{"compound": "AgZn2GaS4", "space_group": "I-42m", "method": "r2SCAN", "average high-frequency dielectric constant": 5.850, "orientationally averaged refractive index in the long-wavelength limit": 2.419, "birefringence n∥ − n⊥ relative to the optic axis": -0.020}
{"compound": "BiGaO3", "space_group": "Cm", "system": "pressurized to 3 GPa", "method": "r2SCAN", "lattice constant a [Å]": 5.216, "b-axis lattice constant [Å]": 5.199, "cell parameter along the c axis [Å]": 4.651, "volumetric mass density [g cm⁻³]": 8.609, "mean nearest-neighbour distance [Å]": 1.947, "shortest O–X distance (X in the first shell) [Å]": 1.820}
{"compound": "V6CN5", "space_group": "P-3m1", "method": "PET-OMat-S (machine-learned potential)", "formation energy [eV/atom]": -0.9}
{"compound": "Rb2CdF2I2", "space_group": "I4/mmm", "system": "biaxially strained by -1.5% in the (001) plane", "method": "PBEsol+D3(BJ)", "V/N [Å³ per atom]": 26}
{"compound": "AgZn2AlSO3", "space_group": "Cm", "method": "PBEsol", "calculated band gap [eV]": 0.4}
{"compound": "Hf2V3Pt", "space_group": "R-3m", "method": "HSE06", "V/N [Å³ per atom]": 16}
{"compound": "CdInAlSe4", "space_group": "I-4", "method": "PET-OMat-S (machine-learned potential)", "polycrystalline shear modulus in the Voigt-Reuss-Hill approximation [GPa]": 15.79, "Young's modulus (Voigt–Reuss–Hill average) [GPa]": 39.94, "c11 [GPa]": 41.81, "c12 [GPa]": 17.47, "c13 [GPa]": 23.91, "c33 [GPa]": 40.93}
{"compound": "MnAu2", "space_group": "Immm", "system": "on the lattice of MnPt2", "method": "AM05", "mean density of states in a window of roughly ±0.2 eV centred on EF [states/eV per atom]": 0.482, "mean Fermi velocity ⟨vF⟩ [10⁵ m/s]": 5.778, "near-EF spin polarization [%]": -40.38, "largest atomic spin magnetic moment [μB]": 3.619, "expt.": "unstrained MnAu2 (CaC2 type, I4/mmm): ordered moment = 3 μB (for Mn)"}
{"compound": "TaIr2Cu", "space_group": "I4/mmm", "system": "+0.8% biaxial strain in the (001) plane", "method": "r2SCAN", "V/N [Å³ per atom]": 15}
{"compound": "LaZnAl3", "space_group": "I-4m2", "method": "r2SCAN", "mean density of states in a window of roughly ±0.2 eV centred on EF [states/eV per atom]": 0.254, "ħω_p (directional average) [eV]": 3.449, "intraband plasma energy for polarisation parallel to the basal plane [eV]": 3.626, "Drude plasma frequency for light polarized along c [eV]": 3.062, "(ρλ)_avg over directions [10⁻¹⁶ Ω m²]": 26.56, "ρλ figure of merit for basal-plane transport [10⁻¹⁶ Ω m²]": 24.84}
{"compound": "CGe3Si", "space_group": "Imm2", "method": "PET-OMAD-S (machine-learned potential)", "remark": "without LO-TO splitting", "highest-frequency Γ mode without LO–TO splitting [cm⁻¹]": 563}
{"compound": "GeSi3", "space_group": "P2/m", "system": "-1.5% biaxial strain in the (010) plane", "method": "PBEsol", "V/N [Å³ per atom]": 20}
{"compound": "Ba4Pd4Te3Se", "space_group": "Imm2", "method": "PET-OMat-S (machine-learned potential)", "V/N [Å³ per atom]": 29}
{"compound": "Hf3ZrO8", "space_group": "P1", "method": "PBEsol", "formation energy [eV/atom]": -3.5}
{"compound": "Sc3Zn2Ge", "space_group": "P-3m1", "method": "r2SCAN", "mean density of states in a window of roughly ±0.2 eV centred on EF [states/eV per atom]": 0.530}
{"compound": "Cd3IrAu2", "space_group": "P4/mmm", "method": "LDA", "mean density of states in a window of roughly ±0.2 eV centred on EF [states/eV per atom]": 0.418}
{"compound": "Ge2Nb4GaSiSb4", "space_group": "I-42m", "method": "PBEsol", "mean density of states in a window of roughly ±0.4 eV centred on EF [states/eV per atom]": 0.275, "polycrystalline shear modulus in the Voigt-Reuss-Hill approximation [GPa]": 101.9, "Young's modulus (Voigt–Reuss–Hill average) [GPa]": 246.1, "highest zone-center phonon frequency of the computed cell [cm⁻¹]": 325.2, "energy relative to the composition-weighted average of GeNb2SiSb2 and GeNb2GaSb2 in their P-4m2 forms [meV/atom]": -9.957, "Poisson's ratio νH in the Hill approximation": 0.208}
{"compound": "HfO2", "space_group": "P42/nmc", "method": "PET-OMAD-S (machine-learned potential)", "c44 [GPa]": 28.48, "Poisson's ratio νH in the Hill approximation": 0.323, "expt.": "HfO2 (phase not stated): Poisson's ratio = 0.25 (bulk value)"}
{"compound": "ordered Sn0.2Si0.8C", "space_group": "R3m", "method": "PBEsol", "me* [m0]": 0.30}
{"compound": "Zn3InAlS6", "space_group": "R3m", "method": "PET-OMat-S+D3(BJ) (machine-learned potential)", "remark": "without LO-TO splitting", "highest-frequency Γ mode without LO–TO splitting [cm⁻¹]": 433}
{"compound": "TaWMo2N4", "space_group": "Pmm2", "method": "r2SCAN", "volumetric mass density [g cm⁻³]": 12.37, "mean nearest-neighbour distance [Å]": 2.169, "lattice constant a [Å]": 2.885, "b-axis lattice constant [Å]": 5.720, "cell parameter along the c axis [Å]": 4.986, "N-site bond length averaged over the 6 nearest neighbours [Å]": 2.194}
{"compound": "TaW", "space_group": "P4/nmm", "method": "r2SCAN", "θD from the mean sound velocity [K]": 305.5}
{"compound": "TaRuIrAl", "space_group": "Pmmm", "system": "in the unit cell of TaRuIrCo", "method": "PBEsol", "mean density of states in a window of roughly ±0.2 eV centred on EF [states/eV per atom]": 0.756, "mean Fermi velocity ⟨vF⟩ [10⁵ m/s]": 4.168}
{"compound": "PbCd2S3", "space_group": "Imm2", "method": "SCAN", "V/N [Å³ per atom]": 28}